First-principles data

DFT-LDA gives S3Se3Sn2Ti in No. 156 (-2.4% isotropic strain within the (0001) plane) an average DOS within approximately ±0.2 eV of the Fermi level of 0.111 states/eV per atom.